DFT results

| crystal | case | functional | remark | result |
|---|---|---|---|---|
| free-standing HfO₂ slab (parent phase: monoclinic P21/c, orientation: (110), cation layers: 8) | εxx = εyy = +3%, clean slab | PBEsol on r2SCAN+rVV10 geometries | not checked against measurements | surface energy (mean of both faces, relative to the equally strained crystal) 1.44 J/m2; energy relative to the bulk monoclinic (P21/c) phase without strain 514.0 meV per cation; energy of the equally strained crystal that it was cut from relative to the bulk monoclinic (P21/c) phase without strain 63.4 meV per cation; magnitude of the difference between its faces' vacuum levels 0.00 eV |
| a free-standing (-111) film of 5 cation layers cut from monoclinic (P21/c) Hf0.5Zr0.5O2 | Hf and Zr in alternate planes, with 3 HCl taken up on each face per 44 Å² cell | PBEsol on r2SCAN+rVV10 geometries | not checked against measurements | surface energy (mean of both faces, relative to the crystal and free HCl at 0 K) -0.31 J/m2; energy relative to the bulk monoclinic (P21/c) phase and free HCl at 0 K -86.2 meV per cation; energy change from the bare film (per HCl taken up, negative if favorable) -1.318 eV |
| T-phase (P42/nmc) ZrO₂ (101) film with 4 layers of metal ions and vacuum on both sides | pristine surface, indexed using lattice parameters 3.6, 3.6 and 5.2 Å | r2SCAN+rVV10 | not checked against measurements | surface energy (mean of both faces) 1.46 J/m2; energy relative to the bulk monoclinic (P21/c) phase 577.8 meV per cation; energy of the crystal that it was cut from relative to the bulk monoclinic (P21/c) phase 60.9 meV per cation; magnitude of the difference between its faces' vacuum levels 0.00 eV |